Computed values

According to r2SCAN meta-GGA, La2ZnIrO6 [#14] has an elastic stiffness constant C46 of 2.5 GPa.

According to r2SCAN meta-GGA, Sn3AsP2 [#139] has an elastic stiffness constant C11 of 138 GPa, an elastic stiffness constant C12 of 64.5 GPa, an elastic stiffness constant C13 of 33.3 GPa, an elastic stiffness constant C33 of 164 GPa, an elastic stiffness constant C44 of 36.6 GPa and an elastic stiffness constant C66 of 67.5 GPa.

At the r2SCAN+rVV10 level, HgZnTe2 [#33] shows an elastic stiffness constant C11 of 72.5 GPa, an elastic stiffness constant C12 of 38.1 GPa, an elastic stiffness constant C13 of 28.5 GPa, an elastic stiffness constant C22 of 73.1 GPa, an elastic stiffness constant C23 of 28.9 GPa and an elastic stiffness constant C33 of 89.5 GPa.

According to r2SCAN+rVV10, C10H10F2O4S2 [#2] has an elastic stiffness constant C45 of -1.0 GPa, an elastic stiffness constant C46 of -0.9 GPa and an elastic stiffness constant C56 of -0.2 GPa.

According to r2SCAN meta-GGA, silver tellurate (Ag2TeO4) [#12] has an elastic stiffness constant C44 of 13.0 GPa, an elastic stiffness constant C55 of 45.9 GPa, an elastic stiffness constant C66 of 27.4 GPa, an elastic stiffness constant C15 of 25.5 GPa, an elastic stiffness constant C25 of 13.8 GPa and an elastic stiffness constant C35 of 39.4 GPa.

According to r2SCAN+U, Sr2CoPdO6 [#2] has an elastic stiffness constant C11 of 194 GPa, an elastic stiffness constant C12 of 81.9 GPa, an elastic stiffness constant C13 of 75.6 GPa, an elastic stiffness constant C22 of 167 GPa, an elastic stiffness constant C23 of 86.1 GPa and an elastic stiffness constant C33 of 242 GPa.

According to r2SCAN meta-GGA, Zn2NI [#62] has an elastic stiffness constant C11 of 111 GPa, an elastic stiffness constant C12 of 39.0 GPa, an elastic stiffness constant C13 of 51.4 GPa, an elastic stiffness constant C22 of 121 GPa, an elastic stiffness constant C23 of 48.6 GPa and an elastic stiffness constant C33 of 72.3 GPa.

At the r2SCAN+U level, AlMoO4 [#65] shows an elastic stiffness constant C44 of 163 GPa, an elastic stiffness constant C55 of 128 GPa and an elastic stiffness constant C66 of 75.8 GPa.

According to r2SCAN+U+rVV10, chromium oxybromide (CrOBr) [#59] has an elastic stiffness constant C11 of 176 GPa, an elastic stiffness constant C12 of 32.4 GPa, an elastic stiffness constant C13 of 16.3 GPa, an elastic stiffness constant C22 of 246 GPa, an elastic stiffness constant C23 of 11.7 GPa and an elastic stiffness constant C33 of 38.3 GPa.

At the r2SCAN+rVV10 level, MnGe6Se8 [R-3] shows an elastic stiffness constant C11 of 86.9 GPa, an elastic stiffness constant C12 of 17.8 GPa, an elastic stiffness constant C13 of 12.4 GPa, an elastic stiffness constant C33 of 26.5 GPa, an elastic stiffness constant C44 of 6.0 GPa and an elastic stiffness constant C14 of -1.2 GPa.

According to r2SCAN meta-GGA, CaYAg2 [#123] has an elastic stiffness constant C11 of 74.3 GPa, an elastic stiffness constant C12 of 38.6 GPa, an elastic stiffness constant C13 of 38.0 GPa, an elastic stiffness constant C33 of 77.1 GPa, an elastic stiffness constant C44 of 22.7 GPa and an elastic stiffness constant C66 of 29.2 GPa.

According to r2SCAN meta-GGA, Sr2Pd3AuAs4 [P-4m2] has an elastic stiffness constant C11 of 131 GPa, an elastic stiffness constant C12 of 58.8 GPa, an elastic stiffness constant C13 of 79.3 GPa, an elastic stiffness constant C33 of 142 GPa, an elastic stiffness constant C44 of 36.8 GPa and an elastic stiffness constant C66 of 20.4 GPa.

At the r2SCAN+U level, SnVSbO6 [#102] shows an elastic stiffness constant C11 of 276 GPa, an elastic stiffness constant C12 of 183 GPa, an elastic stiffness constant C13 of 151 GPa, an elastic stiffness constant C33 of 444 GPa, an elastic stiffness constant C44 of 89.3 GPa and an elastic stiffness constant C66 of 214 GPa.

At the r2SCAN meta-GGA level, LiBa4W2N7 [#13] shows an elastic stiffness constant C44 of 28.2 GPa, an elastic stiffness constant C55 of 48.5 GPa, an elastic stiffness constant C66 of 42.8 GPa, an elastic stiffness constant C15 of 6.5 GPa, an elastic stiffness constant C25 of 8.0 GPa and an elastic stiffness constant C35 of 6.8 GPa.

According to r2SCAN+U, NaSmCoWO6 [#4] has an elastic stiffness constant C44 of 69.0 GPa, an elastic stiffness constant C55 of 65.8 GPa, an elastic stiffness constant C66 of 66.1 GPa, an elastic stiffness constant C15 of 4.8 GPa, an elastic stiffness constant C25 of -2.7 GPa and an elastic stiffness constant C35 of 8.4 GPa.

At the r2SCAN meta-GGA level, YNi2Zn9 [#141] shows an elastic stiffness constant C11 of 157 GPa, an elastic stiffness constant C12 of 108 GPa, an elastic stiffness constant C13 of 65.8 GPa, an elastic stiffness constant C33 of 201 GPa, an elastic stiffness constant C44 of 40.0 GPa and an elastic stiffness constant C66 of 40.8 GPa.